Simulation summary

Q: What does HSE give for UAu2Si2 in P4/nmm (remark: not the ground state)?
A: The net magnetization is 0.6 Bohr magnetons per atom.

Q: What does HSE give for Pd$_6$Ni in C2/m?
A: The net magnetization is 0.5 Bohr magnetons per atom.

Task: estimate the GGA-PBEsol result for hexagonal U$_3$O$_8$ (initial structure: P-62m).
Answer: net magnetization 0.2 Bohr magnetons per atom

Q: What does GGA-PBEsol give for LuFeSi in Cmcm?
A: The net magnetization is 0.3 Bohr magnetons per atom.

Q: What does r²SCAN give for Rh4NiPt5 in P3m1?
A: The net magnetization is 0.8 Bohr magnetons per atom.

Q: What does PBEsol+SOC give for CrH$_3$ in Pm-3m?
A: The net magnetization is 0.6 Bohr magnetons per atom.

Task: estimate the r²SCAN result for PdPt4Ni3 in I4/mmm (+1.5% biaxial strain in the (110) plane).
Answer: net magnetization 0.6 Bohr magnetons per atom

Task: estimate the rVV10 result for MnVSe$_3$ in P2$_1$/m (under biaxial strain of +0.75% in the (001) plane).
Answer: net magnetization 0.0 Bohr magnetons per atom

Q: What does DFT-LDA give for MnCoSn$_2$ in P6/mmm (uud state)?
A: The net magnetization is 0.1 Bohr magnetons per atom.

Q: What does LDA+U+SOC give for Ba2FePbO6 in Fm-3m (remark: not the ground state)?
A: The net magnetization is 0.4 Bohr magnetons per atom.

Q: What does LDA (VWN) give for RbCeS$_2$ in R-3m (sheared by +6.75% between the [11-20] and [0001] axes)?
A: The net magnetization is 0.2 Bohr magnetons per atom.

Q: What does r²SCAN give for Y$_2$CoIr$_2$Pd in C2/m (remark: not the ground state)?
A: The net magnetization is 0.4 Bohr magnetons per atom.